Al6SiGe (space group P-6m2), [1-100] axis strained uniaxially by +1.5% / GGA-PBE / atomic volume 17 A^3/atom
CrHf4CN4 (space group R3m) / GGA-PBE / DOS within ~0.2 eV of EF 0.248 states/eV per atom / spin polarization near the Fermi level -11.35 % / maximum local spin moment 2.163 μ_B